{"formula": "AbA BcB-stacked Janus bilayer WSSe (S-W-Se/Se-W-S)", "case": "under 4 GPa of vertical compressive stress, atomic planes lettered upward, capitals mark anions", "xc": "HSE06 on r2SCAN+rVV10 geometries", "remark": "not checked against measurements", "VB1–VB2 splitting at K [meV]": 100, "difference in mean electrostatic potential at the atomic sites (upper layer minus lower) [mV]": -72.3}